crystal, symmetry, method, calculated smallest direct gap [eV]
tetragonal Cd5OTe4, I-4m2, AK13, 1.458
monoclinic ScInSe3, P21/m, hybrid DFT (HSE06), 1.864